DFT results

[RPBE//r2SCAN+rVV10] biaxially strained (+1.5%) clean Si(001)-(2×1), reaction C (second layer) + Si (top layer) → C (top layer) + Si (second layer) (direct exchange between the top two layers; the two bonded atoms swap places directly, with no adatom or vacancy to help), 2.44 nm² cell (remark: not checked against measurements; the reference surface relaxed to a lower form): activation energy (largest minimum-to-saddle rise) = 1.63 eV, backward barrier, largest climb from a minimum to a saddle = 2.09 eV